Simulation summary

Compound; Space group; Case; Method; Remark; Result
tetragonal Ge₂RuTa₅; P4̄m2; in the unit cell of V₅RuGe₂; OFR2; -; DOS within ~0.2 eV of EF 0.320 states/eV per atom
orthorhombic AgAu₂CuSn₂; Immm; ε_[100] = -2%, uniaxial; AM05; doubtful: it relaxed to a cell whose proportions differ from the given one's by over 8%; "DOS within ~0.2 eV of EF 0.319 states/eV per atom; strain energy 0.340 meV/atom; longitudinal stress in uniaxial tension (+) or compression (−) -0.430 GPa"
SeSnTe; -; free-standing 2D crystal; r2SCAN+rVV10; doubtful: two programs disagree under rev-vdW-DF2; DOS within ~0.2 eV of EF 0.189 states/eV per atom
monoclinic C₂N₂TaW₃; Cm; ε_[001] = -1.6%, uniaxial; PBEsol; -; "DOS within ~0.2 eV of EF 0.207 states/eV per atom; strain energy 5.602 meV/atom; longitudinal stress in uniaxial tension (+) or compression (−) -10.98 GPa"